- rock-salt BaS (Fm-3m), (110) surface, 17.8 Å film: GGA-PBE VBM depth below vacuum 3.69 eV; vs observed: BaS (cubic, Fm-3m): ionisation energy 4.9 eV (298 K, photoelectric threshold)
- ScAlN2 (R-3m, No. 166), (10-10) facet, 4.3 Å thick: GGA-PBE (remark: doubtful: it includes the strain energy of another functional's geometry) surface energy per unit area 2.85 J/m²
- S (Pm-3m), (11-20) surface, 16.0 Å film: PBEsol+D3(BJ) density of electronic states g(E) within roughly 0.2 eV on either side of the Fermi level 0.473 states/eV per atom
- Au2CuSn3 (P-3m1), (10-10) surface, 7.4 Å film: vdW-DF-cx (remark: doubtful: it includes the strain energy of another functional's geometry) surface energy per unit area 1.09 J/m²
- palladium monoselenide (P63/mmc, No. 194): AM05 density of electronic states g(E) within roughly 0.4 eV on either side of the Fermi level 0.532 states/eV per atom
- rhombohedral tungsten(IV) sulfide, two-dimensional crystal, 2 monolayers: rev-vdW-DF2 calculated lowest direct band-gap energy E_dir 1.821 eV; vs observed: bulk WS2 (3R, R3m): smallest direct gap 2.06 eV (77 K, A exciton transition energy, exciton binding not added)
- C (Fd-3m), (111) surface, 16.4 Å film, hydrogen-capped: GGA-PBEsol nucleus-to-nucleus film thickness excluding hydrogen atoms 14.85 Å, closest contact distance among atoms other than hydrogen 1.529 Å
- Sr3HfTa2O9 (Cmmm, No. 65): GGA-PBE (remark: doubtful: it includes the strain energy of another functional's geometry) enthalpy of formation -3.08 eV per atom